Simulation summary

Q: What does SevenNet-l3i5 (machine-learned potential) give for neutral V_Mg (site 3 of 3) in intermetallic Mg7Zn (#156) (Mg-rich case, periodic cell with 72 atoms)?
A: The defect formation enthalpy ΔHf is 0.56 eV.

Task: estimate the DFT-HSE06 result for neutral Ge_Sn (next to 4 Ge) in SnSiGe2 (#38) (32-site supercell, all Δμ = 0 relative to the elemental phases) (remark: doubtful: it includes the strain energy of another functional's geometry).
Answer: defect formation enthalpy ΔHf -0.04 eV